Calculated properties

compound; system; functional; remark; log10 of the reactive uptake coefficient at 300 °C, excluding site blocking by the layer
Si2H6* → SiH3SiH2* + H* on acac-precovered Ru(0001) (2.5 acac/nm²); 1.59 nm² cell, acac: acetylacetonate; harmonic transition-state theory on RPBE//rev-vdW-DF2; any barrier to entering the layer is left out; 0.0
Mo(C6H6)(CO)3_ads → Mo(C6H6)(CO)2_ads + CO_ads on the Mo(110) slab (areal density of preadsorbed CO = 9.1 nm⁻²); supercell area of 1.75 nm²; harmonic transition-state theory on rev-vdW-DF2; "this method missed its lab check on clean surfaces' barriers; the barrier may be too high, as the path starts above the reactants' lowest state; any barrier to entering the layer is left out; may be too fast, as any rise to the separated fragments isn't counted"; 0.0
bond cleavage in HCOOH* yielding CHOH* and O* on the (211) facet of Ir after preadsorption of 1.6 C5H4Et per nm²; supercell area of 1.82 nm²; harmonic transition-state theory on RPBE//rev-vdW-DF2; any barrier to entering the layer is left out; -8.1
H transfer from adsorbed (CH3)2NNH2 to the surface, leaving adsorbed CH3N(CH2)NH2, on Rh(111) already bearing 1.9 MeCp ligands per square nanometer; supercell area of 1.57 nm²; harmonic transition-state theory on r2SCAN+rVV10//rev-vdW-DF2; "the same calculation in rev-vdW-DF2 missed its lab check on clean surfaces' barriers; any barrier to entering the layer is left out; the slab's lower magnetic state isn't used; may be too fast, as any rise to the separated fragments isn't counted"; 0.0